Computed values

| Compound | Space group | System | Theory | Remark | Result |
|---|---|---|---|---|---|
| orthorhombic calcium chromium oxide CaCrO4 | Cmcm, #63 | p-type transport | r2SCAN with spin–orbit coupling | - | Seebeck coefficient at room temperature and a carrier concentration of 1e+18 cm⁻³ 699 μV K⁻¹; Seebeck coefficient at room temperature and a carrier concentration of 1e+19 cm⁻³ 501 μV K⁻¹; Seebeck coefficient at room temperature and a carrier concentration of 1e+20 cm⁻³ 304 μV K⁻¹; Seebeck coefficient at room temperature and a carrier concentration of 1e+21 cm⁻³ 118 μV K⁻¹ |
| orthorhombic lead oxide Pb3O4 | Pbam, #55 | p-type transport | HSE06 with spin–orbit coupling | - | Seebeck coefficient at room temperature and a carrier concentration of 1e+18 cm⁻³ 412 μV K⁻¹; Seebeck coefficient at room temperature and a carrier concentration of 1e+19 cm⁻³ 220 μV K⁻¹; Seebeck coefficient at room temperature and a carrier concentration of 1e+20 cm⁻³ 73 μV K⁻¹; Seebeck coefficient at room temperature and a carrier concentration of 1e+21 cm⁻³ 31 μV K⁻¹ |
| tetragonal InPS4 | I-4, #82 | p-type transport | HSE06 with spin–orbit coupling | - | Seebeck coefficient at room temperature and a carrier concentration of 1e+18 cm⁻³ 549 μV K⁻¹; Seebeck coefficient at room temperature and a carrier concentration of 1e+19 cm⁻³ 353 μV K⁻¹; Seebeck coefficient at room temperature and a carrier concentration of 1e+20 cm⁻³ 171 μV K⁻¹; Seebeck coefficient at room temperature and a carrier concentration of 1e+21 cm⁻³ 66 μV K⁻¹ |
| tetragonal lanthanum rhodium carbide LaRhC2 | P41, #76 | electrons in the conduction band | HSE06 with spin–orbit coupling | - | Seebeck coefficient at room temperature and a carrier concentration of 1e+18 cm⁻³ -82 μV K⁻¹; Seebeck coefficient at room temperature and a carrier concentration of 1e+19 cm⁻³ -329 μV K⁻¹; Seebeck coefficient at room temperature and a carrier concentration of 1e+20 cm⁻³ -168 μV K⁻¹; Seebeck coefficient at room temperature and a carrier concentration of 1e+21 cm⁻³ -52 μV K⁻¹ |
| monoclinic Sb2Se3 | P21/m, #11 | electrons in the conduction band | r2SCAN with spin–orbit coupling | The undoped crystal's own electrons and holes change the coefficient by 10 μV/K or more up to 10¹⁹ per cm³ at 600 K and up to 10¹⁹ at 900 K, and the second set's often at heavier doping and lower temperature too. Those values, of which some even have their sign reversed, hang on the gap, and on giving electrons and holes the same relaxation time. r2SCAN usually makes a gap too narrow. HSE06 gives these bands a gap of 0.42 eV | Seebeck coefficient at room temperature and a carrier concentration of 1e+18 cm⁻³ -294 μV K⁻¹; Seebeck coefficient at room temperature and a carrier concentration of 1e+19 cm⁻³ -127 μV K⁻¹; Seebeck coefficient at room temperature and a carrier concentration of 1e+20 cm⁻³ -73 μV K⁻¹; Seebeck coefficient at room temperature and a carrier concentration of 1e+21 cm⁻³ -35 μV K⁻¹ |
| monoclinic strontium platinum hafnium oxide Sr2PtHfO6 | C2/m, #12 | electrons in the conduction band | r2SCAN with spin–orbit coupling | - | Seebeck coefficient at room temperature and a carrier concentration of 1e+18 cm⁻³ -598 μV K⁻¹; Seebeck coefficient at room temperature and a carrier concentration of 1e+19 cm⁻³ -402 μV K⁻¹; Seebeck coefficient at room temperature and a carrier concentration of 1e+20 cm⁻³ -214 μV K⁻¹; Seebeck coefficient at room temperature and a carrier concentration of 1e+21 cm⁻³ -64 μV K⁻¹ |
| monoclinic YOF | P21/c, #14 | p-type transport | HSE06 with spin–orbit coupling | - | Seebeck coefficient at room temperature and a carrier concentration of 1e+18 cm⁻³ 771 μV K⁻¹; Seebeck coefficient at room temperature and a carrier concentration of 1e+19 cm⁻³ 573 μV K⁻¹; Seebeck coefficient at room temperature and a carrier concentration of 1e+20 cm⁻³ 375 μV K⁻¹; Seebeck coefficient at room temperature and a carrier concentration of 1e+21 cm⁻³ 182 μV K⁻¹ |
| C12H12CdN12 | P-1 | electrons | HSE06 with spin–orbit coupling | - | Seebeck coefficient at room temperature and a carrier concentration of 1e+18 cm⁻³ -651 μV K⁻¹; Seebeck coefficient at room temperature and a carrier concentration of 1e+19 cm⁻³ -453 μV K⁻¹; Seebeck coefficient at room temperature and a carrier concentration of 1e+20 cm⁻³ -258 μV K⁻¹; Seebeck coefficient at room temperature and a carrier concentration of 1e+21 cm⁻³ -78 μV K⁻¹ |
| matlockite (PbClF) | P4/nmm, #129 | electrons in the conduction band | HSE06 with spin–orbit coupling | - | Seebeck coefficient at room temperature and a carrier concentration of 1e+18 cm⁻³ -408 μV K⁻¹; Seebeck coefficient at room temperature and a carrier concentration of 1e+19 cm⁻³ -217 μV K⁻¹; Seebeck coefficient at room temperature and a carrier concentration of 1e+20 cm⁻³ -72 μV K⁻¹; Seebeck coefficient at room temperature and a carrier concentration of 1e+21 cm⁻³ -64 μV K⁻¹ |
| triclinic ordered Ag2Te0.75Se0.25 | P1, #1 | p-type transport | HSE06 with spin–orbit coupling | - | Seebeck coefficient at room temperature and a carrier concentration of 1e+18 cm⁻³ 544 μV K⁻¹; Seebeck coefficient at room temperature and a carrier concentration of 1e+19 cm⁻³ 347 μV K⁻¹; Seebeck coefficient at room temperature and a carrier concentration of 1e+20 cm⁻³ 161 μV K⁻¹; Seebeck coefficient at room temperature and a carrier concentration of 1e+21 cm⁻³ 31 μV K⁻¹ |
| rhombohedral LiNbO3 | R3c, #161 | p-type transport | HSE06 with spin–orbit coupling | - | Seebeck coefficient at room temperature and a carrier concentration of 1e+18 cm⁻³ 736 μV K⁻¹; Seebeck coefficient at room temperature and a carrier concentration of 1e+19 cm⁻³ 538 μV K⁻¹; Seebeck coefficient at room temperature and a carrier concentration of 1e+20 cm⁻³ 345 μV K⁻¹; Seebeck coefficient at room temperature and a carrier concentration of 1e+21 cm⁻³ 184 μV K⁻¹ |
| perovskite KMgH3 | - | p-type transport | HSE06 with spin–orbit coupling | - | Seebeck coefficient at room temperature and a carrier concentration of 1e+18 cm⁻³ 557 μV K⁻¹; Seebeck coefficient at room temperature and a carrier concentration of 1e+19 cm⁻³ 360 μV K⁻¹; Seebeck coefficient at room temperature and a carrier concentration of 1e+20 cm⁻³ 174 μV K⁻¹; Seebeck coefficient at room temperature and a carrier concentration of 1e+21 cm⁻³ 52 μV K⁻¹ |
| Hg2CdTe2S | Cmc21 | holes | HSE06 with spin–orbit coupling | - | Seebeck coefficient at room temperature and a carrier concentration of 1e+18 cm⁻³ 459 μV K⁻¹; Seebeck coefficient at room temperature and a carrier concentration of 1e+19 cm⁻³ 274 μV K⁻¹; Seebeck coefficient at room temperature and a carrier concentration of 1e+20 cm⁻³ 125 μV K⁻¹; Seebeck coefficient at room temperature and a carrier concentration of 1e+21 cm⁻³ 34 μV K⁻¹ |
| Cu2O | Pn-3m | holes | r2SCAN with spin–orbit coupling | The undoped crystal's own electrons and holes change the coefficient by 10 μV/K or more up to 10¹⁸ per cm³ at 600 K and up to 10¹⁹ at 900 K, and the second set's often at heavier doping and lower temperature too. Those values, of which some even have their sign reversed, hang on the gap, and on giving electrons and holes the same relaxation time. r2SCAN usually makes a gap too narrow. HSE06 gives these bands a gap of 1.92 eV | Seebeck coefficient at room temperature and a carrier concentration of 1e+18 cm⁻³ 504 μV K⁻¹; Seebeck coefficient at room temperature and a carrier concentration of 1e+19 cm⁻³ 316 μV K⁻¹; Seebeck coefficient at room temperature and a carrier concentration of 1e+20 cm⁻³ 180 μV K⁻¹; Seebeck coefficient at room temperature and a carrier concentration of 1e+21 cm⁻³ 110 μV K⁻¹ |
| Ga2AlTe3 | C2/m | holes | HSE06 with spin–orbit coupling | - | Seebeck coefficient at room temperature and a carrier concentration of 1e+18 cm⁻³ 499 μV K⁻¹; Seebeck coefficient at room temperature and a carrier concentration of 1e+19 cm⁻³ 304 μV K⁻¹; Seebeck coefficient at room temperature and a carrier concentration of 1e+20 cm⁻³ 124 μV K⁻¹; Seebeck coefficient at room temperature and a carrier concentration of 1e+21 cm⁻³ 26 μV K⁻¹ |
| Ba3Ti3O6(BO3)2 | P-62m | electrons | HSE06 with spin–orbit coupling | - | Seebeck coefficient at room temperature and a carrier concentration of 1e+18 cm⁻³ -542 μV K⁻¹; Seebeck coefficient at room temperature and a carrier concentration of 1e+19 cm⁻³ -347 μV K⁻¹; Seebeck coefficient at room temperature and a carrier concentration of 1e+20 cm⁻³ -169 μV K⁻¹; Seebeck coefficient at room temperature and a carrier concentration of 1e+21 cm⁻³ -40 μV K⁻¹ |
| SrYGa3O7 | Cmm2 | holes | HSE06 with spin–orbit coupling | - | Seebeck coefficient at room temperature and a carrier concentration of 1e+18 cm⁻³ 710 μV K⁻¹; Seebeck coefficient at room temperature and a carrier concentration of 1e+19 cm⁻³ 512 μV K⁻¹; Seebeck coefficient at room temperature and a carrier concentration of 1e+20 cm⁻³ 318 μV K⁻¹; Seebeck coefficient at room temperature and a carrier concentration of 1e+21 cm⁻³ 138 μV K⁻¹ |
| trigonal Ba3Ge6O12N2 | P-3, #147 | p-type transport | r2SCAN with spin–orbit coupling | - | Seebeck coefficient at room temperature and a carrier concentration of 1e+18 cm⁻³ 689 μV K⁻¹; Seebeck coefficient at room temperature and a carrier concentration of 1e+19 cm⁻³ 491 μV K⁻¹; Seebeck coefficient at room temperature and a carrier concentration of 1e+20 cm⁻³ 300 μV K⁻¹; Seebeck coefficient at room temperature and a carrier concentration of 1e+21 cm⁻³ 132 μV K⁻¹ |
| Ag2P2O5F2 | C2/c | holes | HSE06 with spin–orbit coupling | - | Seebeck coefficient at room temperature and a carrier concentration of 1e+18 cm⁻³ 715 μV K⁻¹; Seebeck coefficient at room temperature and a carrier concentration of 1e+19 cm⁻³ 516 μV K⁻¹; Seebeck coefficient at room temperature and a carrier concentration of 1e+20 cm⁻³ 319 μV K⁻¹; Seebeck coefficient at room temperature and a carrier concentration of 1e+21 cm⁻³ 132 μV K⁻¹ |
| tetragonal intermetallic Zr2Ni2AlBi | I-42d, #122 | electrons in the conduction band | r2SCAN with spin–orbit coupling | The undoped crystal's own electrons and holes change the coefficient by 10 μV/K or more up to 10¹⁸ per cm³ at 600 K and up to 10¹⁹ at 900 K, and the second set's often at heavier doping and lower temperature too. Those values hang on the gap, and on giving electrons and holes the same relaxation time. HSE06 gives these bands a gap of 0.68 eV | Seebeck coefficient at room temperature and a carrier concentration of 1e+18 cm⁻³ -549 μV K⁻¹; Seebeck coefficient at room temperature and a carrier concentration of 1e+19 cm⁻³ -355 μV K⁻¹; Seebeck coefficient at room temperature and a carrier concentration of 1e+20 cm⁻³ -181 μV K⁻¹; Seebeck coefficient at room temperature and a carrier concentration of 1e+21 cm⁻³ -50 μV K⁻¹ |
| covellite CuS | - | p-type transport | r2SCAN with spin–orbit coupling | The undoped crystal's own electrons and holes change the coefficient by 10 μV/K or more up to 10²¹ per cm³ at 300 K, up to 10²¹ at 600 K and up to 10²¹ at 900 K, and the second set's often at heavier doping and lower temperature too. Those values hang on the overlap, and on giving electrons and holes the same relaxation time. r2SCAN can close a real gap. HSE06 gives these bands no gap | Seebeck coefficient at room temperature and a carrier concentration of 1e+18 cm⁻³ 8 μV K⁻¹; Seebeck coefficient at room temperature and a carrier concentration of 1e+19 cm⁻³ 8 μV K⁻¹; Seebeck coefficient at room temperature and a carrier concentration of 1e+20 cm⁻³ 8 μV K⁻¹; Seebeck coefficient at room temperature and a carrier concentration of 1e+21 cm⁻³ 7 μV K⁻¹ |
| monoclinic lithium gallium tungsten oxide LiGaW2O8 | P2/c, #13 | electrons in the conduction band | r2SCAN with spin–orbit coupling | The electrons are so heavy that they may hop rather than move in bands, which the calculation assumes | Seebeck coefficient at room temperature and a carrier concentration of 1e+18 cm⁻³ -707 μV K⁻¹; Seebeck coefficient at room temperature and a carrier concentration of 1e+19 cm⁻³ -508 μV K⁻¹; Seebeck coefficient at room temperature and a carrier concentration of 1e+20 cm⁻³ -313 μV K⁻¹; Seebeck coefficient at room temperature and a carrier concentration of 1e+21 cm⁻³ -133 μV K⁻¹ |
| orthorhombic lanthanum rhenium oxide La3ReO8 | Cmcm, #63 | p-type transport | r2SCAN with spin–orbit coupling | - | Seebeck coefficient at room temperature and a carrier concentration of 1e+18 cm⁻³ 746 μV K⁻¹; Seebeck coefficient at room temperature and a carrier concentration of 1e+19 cm⁻³ 548 μV K⁻¹; Seebeck coefficient at room temperature and a carrier concentration of 1e+20 cm⁻³ 350 μV K⁻¹; Seebeck coefficient at room temperature and a carrier concentration of 1e+21 cm⁻³ 158 μV K⁻¹ |
| orthorhombic Ag2CdGeS4 | Pna21, #33 | p-type transport | r2SCAN with spin–orbit coupling | The undoped crystal's own electrons and holes change the coefficient by 10 μV/K or more up to 10¹⁸ per cm³ at 900 K, and the second set's often at heavier doping and lower temperature too. Those values hang on the gap, and on giving electrons and holes the same relaxation time. r2SCAN usually makes a gap too narrow. HSE06 gives these bands a gap of 2.00 eV | Seebeck coefficient at room temperature and a carrier concentration of 1e+18 cm⁻³ 598 μV K⁻¹; Seebeck coefficient at room temperature and a carrier concentration of 1e+19 cm⁻³ 402 μV K⁻¹; Seebeck coefficient at room temperature and a carrier concentration of 1e+20 cm⁻³ 219 μV K⁻¹; Seebeck coefficient at room temperature and a carrier concentration of 1e+21 cm⁻³ 81 μV K⁻¹ |
| tetragonal K2Na(NH2)3 | P42/m, #84 | p-type transport | HSE06 with spin–orbit coupling | The holes are so heavy that they may hop rather than move in bands, which the calculation assumes | Seebeck coefficient at room temperature and a carrier concentration of 1e+18 cm⁻³ 723 μV K⁻¹; Seebeck coefficient at room temperature and a carrier concentration of 1e+19 cm⁻³ 524 μV K⁻¹; Seebeck coefficient at room temperature and a carrier concentration of 1e+20 cm⁻³ 326 μV K⁻¹; Seebeck coefficient at room temperature and a carrier concentration of 1e+21 cm⁻³ 128 μV K⁻¹ |
| cubic thulium phosphide TmP | Fm-3m, #225 | electrons in the conduction band | HSE06 hybrid DFT | - | Seebeck coefficient at room temperature and a carrier concentration of 1e+18 cm⁻³ -6 μV K⁻¹; Seebeck coefficient at room temperature and a carrier concentration of 1e+19 cm⁻³ -6 μV K⁻¹; Seebeck coefficient at room temperature and a carrier concentration of 1e+20 cm⁻³ -8 μV K⁻¹; Seebeck coefficient at room temperature and a carrier concentration of 1e+21 cm⁻³ -16 μV K⁻¹ |
| hexagonal ordered W0.5Mo0.5Se2 | P-6m2, #187 | electrons in the conduction band | r2SCAN with spin–orbit coupling | The undoped crystal's own electrons and holes change the coefficient by 10 μV/K or more up to 10¹⁸ per cm³ at 900 K, and the second set's often at heavier doping and lower temperature too. Those values hang on the gap, and on giving electrons and holes the same relaxation time. r2SCAN usually makes a gap too narrow. HSE06 gives these bands a gap of 1.30 eV | Seebeck coefficient at room temperature and a carrier concentration of 1e+18 cm⁻³ -562 μV K⁻¹; Seebeck coefficient at room temperature and a carrier concentration of 1e+19 cm⁻³ -368 μV K⁻¹; Seebeck coefficient at room temperature and a carrier concentration of 1e+20 cm⁻³ -197 μV K⁻¹; Seebeck coefficient at room temperature and a carrier concentration of 1e+21 cm⁻³ -73 μV K⁻¹ |
| rhombohedral calcium palladium oxide Ca2Pd3O8 | R-3m, #166 | electrons in the conduction band | HSE06 with spin–orbit coupling | - | Seebeck coefficient at room temperature and a carrier concentration of 1e+18 cm⁻³ -693 μV K⁻¹; Seebeck coefficient at room temperature and a carrier concentration of 1e+19 cm⁻³ -495 μV K⁻¹; Seebeck coefficient at room temperature and a carrier concentration of 1e+20 cm⁻³ -299 μV K⁻¹; Seebeck coefficient at room temperature and a carrier concentration of 1e+21 cm⁻³ -116 μV K⁻¹ |
| hexagonal Sr(OH)Cl | P63mc, #186 | electrons in the conduction band | HSE06 with spin–orbit coupling | - | Seebeck coefficient at room temperature and a carrier concentration of 1e+18 cm⁻³ -381 μV K⁻¹; Seebeck coefficient at room temperature and a carrier concentration of 1e+19 cm⁻³ -192 μV K⁻¹; Seebeck coefficient at room temperature and a carrier concentration of 1e+20 cm⁻³ -55 μV K⁻¹ |
| monoclinic ScSi4B18C | C2/m, #12 | p-type transport | r2SCAN with spin–orbit coupling | The undoped crystal's own electrons and holes change the coefficient by 10 μV/K or more up to 10¹⁸ per cm³ at 900 K, and the second set's often at heavier doping and lower temperature too. Those values hang on the gap, and on giving electrons and holes the same relaxation time. r2SCAN usually makes a gap too narrow | Seebeck coefficient at room temperature and a carrier concentration of 1e+18 cm⁻³ 572 μV K⁻¹; Seebeck coefficient at room temperature and a carrier concentration of 1e+19 cm⁻³ 379 μV K⁻¹; Seebeck coefficient at room temperature and a carrier concentration of 1e+20 cm⁻³ 207 μV K⁻¹; Seebeck coefficient at room temperature and a carrier concentration of 1e+21 cm⁻³ 71 μV K⁻¹ |
| orthorhombic calcium hafnium oxide Ca2HfO4 | Pbam, #55 | p-type transport | r2SCAN with spin–orbit coupling | - | Seebeck coefficient at room temperature and a carrier concentration of 1e+18 cm⁻³ 670 μV K⁻¹; Seebeck coefficient at room temperature and a carrier concentration of 1e+19 cm⁻³ 472 μV K⁻¹; Seebeck coefficient at room temperature and a carrier concentration of 1e+20 cm⁻³ 280 μV K⁻¹; Seebeck coefficient at room temperature and a carrier concentration of 1e+21 cm⁻³ 114 μV K⁻¹ |
| La3NbO7 | Cmcm | holes | r2SCAN with spin–orbit coupling | - | Seebeck coefficient at room temperature and a carrier concentration of 1e+18 cm⁻³ 624 μV K⁻¹; Seebeck coefficient at room temperature and a carrier concentration of 1e+19 cm⁻³ 426 μV K⁻¹; Seebeck coefficient at room temperature and a carrier concentration of 1e+20 cm⁻³ 232 μV K⁻¹; Seebeck coefficient at room temperature and a carrier concentration of 1e+21 cm⁻³ 77 μV K⁻¹ |